DFT results

According to SevenNet-l3i5 (machine-learned potential), LiRuS3 (R-3, No. 148) (remark: without LO-TO splitting) has a highest zone-center phonon frequency of 377 cm⁻¹. According to rev-vdW-DF2, HfS8W2 (P-3m1, No. 164) (remark: without LO-TO splitting) has a highest zone-center phonon frequency of 519 cm⁻¹.